Computed values

Within r2SCAN meta-GGA, Cs1 Fe1 Se3 V1 in P21/m, monoclinic is found to have an E_form of -1.0 eV/atom. Within r2SCAN meta-GGA, As2 B1 Ti6 in P-62m, hexagonal is found to have an imaginary dielectric function ε_2 (interband only) at 3 eV of 16 and an imaginary dielectric function ε_2 (interband only) at 5 eV of 10. Within r2SCAN meta-GGA, Al5 Fe4 Ir1 in Pmmm, orthorhombic is found to have an E_form of -0.4 eV/atom. Within r2SCAN+U, Cs2 F6 Li2 Ni1 in C2/m, monoclinic is found to have an effective density of states for holes at T = 300 K of 1.5e+21 cm^-3, a separation of the two highest valence bands in the VBM spin channel of 0.12 eV and an energy spacing ΔE between the α- and β-spin valence-band tops of 0.13 eV. Se3 Sn1 Ti1 in P21/m, monoclinic was studied in r2SCAN+rVV10, where its ⟨V_Bader⟩(Ti) equals 10.2 Å^3, its ⟨V_Bader⟩(Sn) equals 21.8 Å^3 and its ⟨V_Bader⟩(Se) equals 30.1 Å^3. Within r2SCAN meta-GGA, In2 Mg1 Sr1 in Pnma, orthorhombic is found to have a bare Drude plasma energy of 2.54 eV, a smallest principal Drude plasma energy ħω_p of 2.22 eV, a ħω of the lowest plasmon of 10.97 eV, a localised surface plasmon Q factor (−ε_1/ε_2) for 633 nm light of 0.24, a solar absorptivity of the opaque material of 36 % and a luminous transmittance T_lum for a 10 nm thin film of 14 %. Within r2SCAN+rVV10, RbLiPuS3 in P21/m is found to have a volume of 26 A^3/atom. As4 Ca3 P2 Sr3 in P-62m, hexagonal was studied in r2SCAN+rVV10, where its mean net atomic charge of Sr from Bader analysis equals 1.40 e, its mean net atomic charge of Ca from Bader analysis equals 1.42 e, its mean net atomic charge of As from Bader analysis equals -1.40 e and its mean net atomic charge of P from Bader analysis equals -1.43 e.